First-principles data

Compound & Case & Method & Remark & Result \\
\hline
amorphous In-Ga oxide (In:Ga = 1:2) & Ga atom (bonded to 4 O; 3.93 Å from the defect) at interstitial H (charge -1; as H on metal; nearest metals Ga at 1.8 Å, In at 2.0 Å, In at 2.1 Å, Ga at 3.0 Å and Ga at 3.6 Å) & HSE06 on r2SCAN geometries & such values missed their lab check; a learned potential made the glass; usually not the lowest form at this charge & ⁷¹Ga quadrupole coupling constant (C_Q) 23.2 MHz \\
a-Ga-Zn-O (cation ratio Ga:Zn = 2:1) & Ga atom (bonded to 4 O at 1.82 to 1.86 Å) (the lower in coupling of 2 such), sample 3, generated by quenching, no defect introduced & r2SCAN with semicore states & such values missed their lab check; a learned potential made the glass & ⁷¹Ga quadrupole coupling constant (C_Q) 11.0 MHz \\
a-Ga2O3 & Ga atom (bonded to 4 O at 1.82 to 1.87 Å), sample 7, generated by quenching, no defect introduced & LAK on r2SCAN geometries & such values missed their lab check; a learned potential made the glass & ⁷¹Ga quadrupole coupling constant (C_Q) -14.4 MHz \\
amorphous In-Ga-Zn oxide (In:Ga:Zn = 1:4:1) & Ga atom (bonded to 4 O; 3.92 Å from the defect) at an O vacancy with one H 2.5 Å away (charge +1; as H on metal; the missing O was bonded to 3 Ga; the metals nearest to the vacant site are Ga at 1.8 Å, Ga at 2.2 Å, Ga at 2.3 Å, Zn at 2.8 Å and Ga at 3.1 Å) & DFT (r2SCAN) & such values missed their lab check; a learned potential made the glass & ⁷¹Ga quadrupole coupling constant (C_Q) -14.6 MHz; asymmetry parameter η of the electric field gradient tensor 0.78 \\
amorphous indium gallium zinc oxide with an atomic ratio of In:Ga:Zn = 1:1:2 & Ga atom (with a share of the trapped electrons; neighbours O at 1.87, 1.91 and 1.94 Å; nearest metal Zn at 2.46 Å; 1.51 Å from the defect) at an O vacancy with one H 2.1 Å away (charge -1; as H on metal; the missing O was bonded to 1 Ga and 3 Zn; the metals nearest to the vacant site are Ga at 1.5 Å, Zn at 1.7 Å, Zn at 1.8 Å, Zn at 2.0 Å and Zn at 3.3 Å) & DFT (r2SCAN) & such values missed their lab check; a learned potential made the glass; it may ionize in a larger cell; metals trap two of the electrons, and in HSE06 such forms are almost never as stable as charge +1; the sign means little, as η is near 1 & ⁷¹Ga quadrupole coupling constant (C_Q) -18.3 MHz; asymmetry parameter η of the electric field gradient tensor 0.96 \\
amorphous Ga-Zn oxide (Ga:Zn = 1:1) & Ga atom (with a share of the trapped electrons; neighbours O at 1.89, 1.92 and 1.96 Å; nearest metal Ga at 2.63 Å; 1.49 Å from the defect) at an O vacancy (charge 0; the missing O was bonded to 2 Ga and 1 Zn; nearest metals Ga at 1.5 Å, Ga at 1.6 Å, Zn at 2.3 Å, Zn at 3.3 Å and Ga at 3.6 Å) & HSE06 on r2SCAN geometries & such values missed their lab check; a learned potential made the glass & ⁷¹Ga quadrupole coupling constant (C_Q) -21.9 MHz; asymmetry parameter η of the electric field gradient tensor 0.63 \\
amorphous indium gallium zinc oxide with an atomic ratio of In:Ga:Zn = 1:2:1 & Ga atom (bonded to 4 O; 2.55 Å from the defect) at interstitial H (charge -1; as H on metal; nearest metals In at 1.7 Å, Ga at 1.8 Å, Ga at 2.5 Å, Zn at 3.1 Å and Ga at 3.4 Å) & HSE06 on r2SCAN geometries & such values missed their lab check; a learned potential made the glass; usually not the lowest form at this charge; includes a lasting rearrangement of the glass & ⁷¹Ga quadrupole coupling constant (C_Q) 19.7 MHz \\
a-Ga-Zn-O (cation ratio Ga:Zn = 5:1) & Ga atom (bonded to 4 O; 3.62 Å from the defect) at an O vacancy (charge +2; the missing O was bonded to 2 Ga and 1 Zn; nearest metals Ga at 1.8 Å, Zn at 2.4 Å, Ga at 2.5 Å, Ga at 3.2 Å and Ga at 3.5 Å) & LAK on r2SCAN geometries & such values missed their lab check; a learned potential made the glass & ⁷¹Ga quadrupole coupling constant (C_Q) 24.1 MHz \\
a-In-Ga-O (cation ratio In:Ga = 1:1) & Ga atom (bonded to 4 O at 1.81 to 1.90 Å), sample 5, generated by quenching, no defect introduced & LAK on r2SCAN geometries & such values missed their lab check; a learned potential made the glass; the sign means little, as η is near 1 & ⁷¹Ga quadrupole coupling constant (C_Q) -13.4 MHz \\
amorphous In-Ga oxide (In:Ga = 3:1) & Ga atom (bonded to 4 O; to 5 O without the defect; 2.41 Å from the defect) at an O vacancy (charge +2; the missing O was bonded to 2 In and 2 Ga; nearest metals Ga at 2.3 Å, In at 2.3 Å, Ga at 2.4 Å, In at 2.6 Å and Ga at 3.4 Å) & LAK on r2SCAN geometries & such values missed their lab check; a learned potential made the glass; includes a lasting rearrangement of the glass & ⁷¹Ga quadrupole coupling constant (C_Q) 17.2 MHz \\
amorphous indium gallium zinc oxide with an atomic ratio of In:Ga:Zn = 2:1:3 & Ga atom (bonded to 4 O; 3.21 Å from the defect) at an O vacancy holding one H (charge +1; as H on metal; the missing O was bonded to 2 In, 1 Ga and 1 Zn; nearest metals Ga at 1.7 Å, In at 2.2 Å, In at 2.5 Å, Zn at 2.5 Å and Ga at 3.2 Å) & HSE06 on r2SCAN geometries & such values missed their lab check; a learned potential made the glass & ⁷¹Ga quadrupole coupling constant (C_Q) 17.6 MHz \\
a-In-Ga-O (cation ratio In:Ga = 1:5) & Ga atom (bonded to 4 O at 1.82 to 1.90 Å) (the higher in coupling of 2 such), sample 7, generated by quenching, no defect introduced & r2SCAN with semicore states & such values missed their lab check; a learned potential made the glass & ⁷¹Ga quadrupole coupling constant (C_Q) 25.0 MHz \\
amorphous indium gallium zinc oxide with an atomic ratio of In:Ga:Zn = 2:3:1 & Ga atom (bonded to 4 O; 2.28 Å from the defect) at an O vacancy (charge +2; the missing O was bonded to 1 In, 2 Ga and 1 Zn; nearest metals Zn at 2.2 Å, Ga at 2.3 Å, Ga at 2.3 Å, In at 2.5 Å and Ga at 3.3 Å) & HSE06 on r2SCAN geometries & such values missed their lab check; a learned potential made the glass; includes a lasting rearrangement of the glass & ⁷¹Ga quadrupole coupling constant (C_Q) -17.4 MHz \\
amorphous InGaZnO4 of low density (5.24 g/cm³) & Ga atom (bonded to 4 O; 3.31 Å from the defect) at interstitial H (charge +1; as a hydroxyl; nearest metals Zn at 2.5 Å, Zn at 2.6 Å, Ga at 3.3 Å, Zn at 3.4 Å and In at 3.4 Å) & HSE06 on r2SCAN geometries & such values missed their lab check; a learned potential made the glass; includes a lasting rearrangement of the glass & ⁷¹Ga quadrupole coupling constant (C_Q) 11.9 MHz \\
a-In-Ga-O (cation ratio In:Ga = 2:1) & Ga atom (bonded to 4 O; 3.48 Å from the defect) at interstitial H (charge -1; as H on metal; nearest metals Ga at 1.6 Å, In at 2.5 Å, In at 2.8 Å, In at 3.0 Å and Ga at 3.2 Å) & HSE06 on r2SCAN geometries & such values missed their lab check; a learned potential made the glass; usually not the lowest form at this charge & ⁷¹Ga quadrupole coupling constant (C_Q) -21.8 MHz \\
amorphous In-Ga-Zn oxide (In:Ga:Zn = 1:3:6) & Ga atom (bonded to 4 O; 2.88 Å from the defect) at interstitial H (charge +1; as a hydroxyl; nearest metals Zn at 2.3 Å, Zn at 2.4 Å, Ga at 2.5 Å, Zn at 2.6 Å and Ga at 2.7 Å) & HSE06 on r2SCAN geometries & such values missed their lab check; a learned potential made the glass & ⁷¹Ga quadrupole coupling constant (C_Q) 11.5 MHz \\